Simulation summary

According to transition-state theory on RPBE//r²SCAN+rVV10, the reaction Si2H6(g) → Si2H5* + H* (dissociative adsorption; Si2H5 goes to the Ge atom and H to the Si atom) at the two atoms of one dimer (bare Si and bare Ge) on Si(001)-(2×1):H surface, apart from the reacting sites (lateral cell area of 2.36 nm²) (remark: r2SCAN+rVV10 missed its lab check on barriers) has a log10(rate/s⁻¹) per free site from the gas at 1 Torr, 400 °C of -1.8, a log10(rate/s⁻¹) per free site from the gas at 1 Torr, 600 °C of -0.9, a log10(rate/s⁻¹) per free site from the gas at 1 Torr, 800 °C of -0.4 and a log10(rate/s⁻¹) per free site from the gas at 1 Torr, 1000 °C of 0.1.
At the transition-state theory on RPBE//r²SCAN+rVV10 level, the reaction SiH4(g) → SiH3* + H* (dissociative adsorption) at the two atoms of one dimer (bare Si and bare Si) on clean Si(001)-(2×1) with one Sn substituted at the closest like top-layer site that is not bonded to the reaction site (lateral cell area of 2.36 nm²) (remark: r2SCAN+rVV10 missed its lab check on barriers) shows a log10(rate/s⁻¹) per free site from the gas at 1 Torr, 400 °C of -0.2, a log10(rate/s⁻¹) per free site from the gas at 1 Torr, 600 °C of 0.5, a log10(rate/s⁻¹) per free site from the gas at 1 Torr, 800 °C of 1.1 and a log10(rate/s⁻¹) per free site from the gas at 1 Torr, 1000 °C of 1.4.
At the transition-state theory on RPBE//r²SCAN+rVV10 level, the reaction Ga(CH3)3(g) + H* → Ga(CH3)2* + CH4(g) (exchange with a surface group; the molecule's C atom bonds to the surface group's H atom, and the rest of the molecule stays on the surface) at a surface N adatom on GaN(0001) 2×2 (N adatoms, H-covered) (lateral cell area of 1.05 nm²) (remark: not checked against measurements; a lower path may exist) shows a log10(rate/s⁻¹) per free site from the gas at 1 Torr, 700 °C of -6.8, a log10(rate/s⁻¹) per free site from the gas at 1 Torr, 900 °C of -5.5 and a log10(rate/s⁻¹) per free site from the gas at 1 Torr, 1100 °C of -4.5.
At the transition-state theory on r²SCAN+rVV10 level, the etch step (*O)3Si(OCH3) + H2O(g) → (*O)3Si(OH) + CH3OH(g) (H2O replacing OCH3) on hydroxylated (101) face of α-cristobalite (SiO₂) bearing 4.9 Q³ silanols per nm² (1.63 nm² slab model) (remark: this method missed its lab check on barriers) shows a log10(r/s⁻¹) for barrier crossing per vacant site from the gas at 1 Torr and 250 °C of -6.7, a log10(r/s⁻¹) for barrier crossing per vacant site from the gas at 1 Torr and 600 °C of -3.3, a log10 of the forward rate constant (s⁻¹) at 25 °C, starting from the adsorbed reactant of -13.1, a log10 of the forward rate constant (s⁻¹) at 250 °C, starting from the adsorbed reactant of -2.3 and a log10 of the forward rate constant (s⁻¹) at 600 °C, starting from the adsorbed reactant of 3.4.
At the transition-state theory on HSE06-D3(BJ)//r²SCAN+rVV10 level, the reaction Si-H* + GaMe3 → Si-GaMe2* + CH4 (ligand exchange on a hydrogen-ended surface) on H-terminated Si(100)-(2×1) with one H per dimer atom (lateral cell area of 1.18 nm²) (remark: not checked against measurements) shows a log10(rate/s⁻¹) per free site from the gas at 1 Torr, 100 °C of -7.7, a log10(rate/s⁻¹) per free site from the gas at 1 Torr, 200 °C of -6.0, a log10(rate/s⁻¹) per free site from the gas at 1 Torr, 300 °C of -4.8, a log10(rate/s⁻¹) per free site from the gas at 1 Torr, 400 °C of -4.0, a base-10 logarithm of the rate constant (s⁻¹) at 100 °C, with the adsorbed state as the initial state of -2.1 and a base-10 logarithm of the rate constant (s⁻¹) at 200 °C, with the adsorbed state as the initial state of 1.0.
According to transition-state theory on RPBE//r²SCAN+rVV10, the reaction NH3(g) + H* → NH2* + H2(g) (exchange with a surface group; the two bonds swap partners) at a surface Si atom at a step's edge on H-terminated 4H-SiC(0001̄) with bilayer steps (lateral cell area of 2.62 nm²) (remark: not checked against measurements) has a log10(rate/s⁻¹) per free site from the gas at 1 Torr, 1100 °C of -6.0, a log10(rate/s⁻¹) per free site from the gas at 1 Torr, 1350 °C of -4.4 and a log10(rate/s⁻¹) per free site from the gas at 1 Torr, 1600 °C of -3.2.
At the transition-state theory on r²SCAN+rVV10 level, the reaction Si2H6(g) → SiH3* + SiH3* (dissociative adsorption) at the two atoms of one dimer (bare Si and bare Si) on H-passivated Si(001)-2×1, except at the reaction site, with a single Sb atom in the closest non-bonded top-layer site of the same type (Sb without H, 2.36 nm² supercell) (remark: this method missed its lab check on barriers) shows a log10(rate/s⁻¹) per free site from the gas at 1 Torr, 400 °C of 1.6, a log10(rate/s⁻¹) per free site from the gas at 1 Torr, 600 °C of 1.8, a log10(rate/s⁻¹) per free site from the gas at 1 Torr, 800 °C of 1.9, a log10(rate/s⁻¹) per free site from the gas at 1 Torr, 1000 °C of 2.0, a base-10 logarithm of the rate constant (s⁻¹) at 400 °C, with the adsorbed state as the initial state of 9.2 and a base-10 logarithm of the rate constant (s⁻¹) at 600 °C, with the adsorbed state as the initial state of 10.0.
According to transition-state theory on r²SCAN+rVV10, the reaction GeH4(g) → GeH3* + H* (dissociative adsorption; GeH3 goes to the Al rest atom and H to the Al adatom) at an adatom and the nearest rest atom (bare Al and bare Al) on clean AlN(0001)-2×2 with Al adatoms (1.00 nm² cell) (remark: this method missed its lab check on barriers; one fragment hasn't reached its own site) has a log10(rate/s⁻¹) per free site from the gas at 1 Torr, 1100 °C of 4.0, a log10(rate/s⁻¹) per free site from the gas at 1 Torr, 1350 °C of 4.0, a log10(rate/s⁻¹) per free site from the gas at 1 Torr, 1600 °C of 4.0, a base-10 logarithm of the rate constant (s⁻¹) at 1100 °C, with the adsorbed state as the initial state of 11.5, a base-10 logarithm of the rate constant (s⁻¹) at 1350 °C, with the adsorbed state as the initial state of 11.6 and a base-10 logarithm of the rate constant (s⁻¹) at 1600 °C, with the adsorbed state as the initial state of 11.7.
According to transition-state theory on r²SCAN+rVV10, the reaction N-AlEt2* + NH3 → N-AlEt(NH2)* + C2H6 (co-reactant's ligand exchange; following N-H* + AlEt3 → N-AlEt2* + C2H6; the grafted Al is bonded to one N and two NH2 of the surface) on β-Si3N4(0001) with 6.0 NH2 and 6.0 NH per nm² (1.50 nm² cell) (remark: this method missed its lab check on barriers; a higher saddle may lie on the way; a lower path may exist) has a log10(rate/s⁻¹) per free site from the gas at 1 Torr, 100 °C of -16.2, a log10(rate/s⁻¹) per free site from the gas at 1 Torr, 200 °C of -12.3, a log10(rate/s⁻¹) per free site from the gas at 1 Torr, 300 °C of -9.8, a log10(rate/s⁻¹) per free site from the gas at 1 Torr, 400 °C of -7.9, a base-10 logarithm of the rate constant (s⁻¹) at 100 °C, with the adsorbed state as the initial state of -10.4 and a base-10 logarithm of the rate constant (s⁻¹) at 200 °C, with the adsorbed state as the initial state of -5.7.
At the transition-state theory on RPBE//r²SCAN+rVV10 level, the etch step (*Ge)3GeH + H2O(g) → (*Ge)3Ge(OH) + H2(g) (H2O replacing H) on Ge(111) surface with each topmost Ge atom bonded to one H atom (1.25 nm² slab model) (remark: r2SCAN+rVV10 missed its lab check on barriers) shows a log10(r/s⁻¹) for barrier crossing per vacant site from the gas at 1 Torr and 25 °C of -27.6, a log10(r/s⁻¹) for barrier crossing per vacant site from the gas at 1 Torr and 250 °C of -14.6 and a log10(r/s⁻¹) for barrier crossing per vacant site from the gas at 1 Torr and 600 °C of -7.5.
According to transition-state theory on RPBE//r²SCAN+rVV10, the reaction SiH3CH3(g) → SiH2CH3* + H* (dissociative adsorption; SiH2CH3 goes to the Sn atom and H to the Ge atom) at neighbouring atoms of two dimers in one row (bare Ge and bare Sn) on bare Ge(001)-2×1 surface (lateral cell area of 2.56 nm²) (remark: r2SCAN+rVV10 missed its lab check on barriers) has a log10(rate/s⁻¹) per free site from the gas at 1 Torr, 300 °C of -6.2, a log10(rate/s⁻¹) per free site from the gas at 1 Torr, 400 °C of -4.9 and a log10(rate/s⁻¹) per free site from the gas at 1 Torr, 500 °C of -4.0.
According to transition-state theory on ωB97M-V//r²SCAN+rVV10, the etch step CHF3(g) → CF2 (near the surface, with no covalent bond to it) + F (on 1 Hf) + H (on 1 O) (CHF3 breaking its C-F bond) on uncovered amorphous HfO₂ surface (A = 1.19 nm² per surface cell) (remark: not checked against measurements; one patch of a glass that a learned potential made) has a log10(rate/s⁻¹) per free site, from the gas at 1 Torr and 600 °C of 4.2, a base-10 logarithm of the forward rate constant in s⁻¹ at 25 °C, with the adsorbed state as the initial state of 5.0, a base-10 logarithm of the forward rate constant in s⁻¹ at 250 °C, with the adsorbed state as the initial state of 8.3 and a base-10 logarithm of the forward rate constant in s⁻¹ at 600 °C, with the adsorbed state as the initial state of 10.2.
At the transition-state theory on r²SCAN+rVV10 level, the reaction O-Ti(OiPr)3* + O3 → O-Ti(OiPr)2(OCMe2-OOOH)* (oxidant's insertion; following O-H* + Ti(OiPr)4 → O-Ti(OiPr)3* + iPrOH; the grafted Ti is bonded to one O and one OH of the surface) on hydroxylated anatase TiO2(001), with 4.7 terminal OH per nm² (1.28 nm² cell) (remark: not checked against measurements; one determinant describes ozone poorly) shows a log10(rate/s⁻¹) per free site from the gas at 1 Torr, 300 °C of 4.8 and a log10(rate/s⁻¹) per free site from the gas at 1 Torr, 400 °C of 4.4.
At the transition-state theory on r²SCAN+rVV10 level, the reaction Si2H6(g) → Si2H5* + H* (dissociative adsorption) at the two atoms of one dimer (bare Si and bare Si) on clean Si(001)-(2×1) with one As substituted at the closest like top-layer site that is not bonded to the reaction site (lateral cell area of 2.36 nm²) (remark: this method missed its lab check on barriers) shows a log10(rate/s⁻¹) per free site from the gas at 1 Torr, 400 °C of 3.9, a log10(rate/s⁻¹) per free site from the gas at 1 Torr, 600 °C of 3.3, a log10(rate/s⁻¹) per free site from the gas at 1 Torr, 800 °C of 3.0, a log10(rate/s⁻¹) per free site from the gas at 1 Torr, 1000 °C of 2.8, a base-10 logarithm of the rate constant (s⁻¹) at 400 °C, with the adsorbed state as the initial state of 10.4 and a base-10 logarithm of the rate constant (s⁻¹) at 600 °C, with the adsorbed state as the initial state of 10.6.
According to transition-state theory on RPBE//r²SCAN+rVV10, the reaction O-Mg(C5H5)* + H2O → O-Mg(OH)* + CpH (co-reactant's ligand exchange; following O-H* + MgCp2 → O-Mg(C5H5)* + CpH; the grafted Mg is bonded to one O and two OH of the surface) on hydroxylated (111) surface of MgO with 13.1 bridging OH nm⁻² (lateral cell area of 0.91 nm²) (remark: r2SCAN+rVV10 missed its lab check on barriers; a lower path may exist; the products lie above the transition state) has a log10(rate/s⁻¹) per free site from the gas at 1 Torr, 100 °C of -4.0, a log10(rate/s⁻¹) per free site from the gas at 1 Torr, 200 °C of -2.7, a log10(rate/s⁻¹) per free site from the gas at 1 Torr, 300 °C of -1.8, a log10(rate/s⁻¹) per free site from the gas at 1 Torr, 400 °C of -1.1 and a base-10 logarithm of the rate constant (s⁻¹) at 100 °C, with the adsorbed state as the initial state of 4.9.
According to transition-state theory on HSE06-D3(BJ)//r²SCAN+rVV10, the reaction O-Ti(OiPr)3* + H2O → O-Ti(OH)(OiPr)2* + iPrOH (co-reactant's ligand exchange; following O-H* + Ti(OiPr)4 → O-Ti(OiPr)3* + iPrOH; the grafted Ti is bonded to one O and one OH of the surface) on amorphous InGaZnO₄ with 6.9 OH/nm² (lateral cell area of 1.16 nm²) (remark: r2SCAN+rVV10 missed its lab check on barriers; one patch of a glass that a learned potential made; the products lie above the transition state) has a log10(rate/s⁻¹) per free site from the gas at 1 Torr, 200 °C of 2.1, a log10(rate/s⁻¹) per free site from the gas at 1 Torr, 300 °C of 2.1, a log10(rate/s⁻¹) per free site from the gas at 1 Torr, 400 °C of 2.1, a base-10 logarithm of the rate constant (s⁻¹) at 100 °C, with the adsorbed state as the initial state of 0.9, a base-10 logarithm of the rate constant (s⁻¹) at 200 °C, with the adsorbed state as the initial state of 3.4 and a base-10 logarithm of the rate constant (s⁻¹) at 300 °C, with the adsorbed state as the initial state of 5.0.
According to transition-state theory on RPBE//r²SCAN+rVV10, the reaction PH3(g) → PH2* + H* (dissociative adsorption; PH2 goes to the Ge atom and H to the P atom) at the two atoms of one dimer (bare Ge and bare P) on bare Ge(001)-2×1 surface (lateral cell area of 2.56 nm²) (remark: r2SCAN+rVV10 missed its lab check on barriers) has a log10(rate/s⁻¹) per free site from the gas at 1 Torr, 300 °C of -1.8, a log10(rate/s⁻¹) per free site from the gas at 1 Torr, 400 °C of -1.2 and a log10(rate/s⁻¹) per free site from the gas at 1 Torr, 500 °C of -0.7.
According to transition-state theory on rev-vdW-DF2//r²SCAN+rVV10, the reaction PH3(g) + H* → PH2* + H2(g) (exchange with a surface group; the two bonds swap partners) at a surface Si atom on H-covered Si(001)-2×1, with one P atom just under the site (2.36 nm² cell) (remark: not checked against measurements) has a log10(rate/s⁻¹) per free site from the gas at 1 Torr, 400 °C of -8.4, a log10(rate/s⁻¹) per free site from the gas at 1 Torr, 600 °C of -5.6, a log10(rate/s⁻¹) per free site from the gas at 1 Torr, 800 °C of -3.7 and a log10(rate/s⁻¹) per free site from the gas at 1 Torr, 1000 °C of -2.4.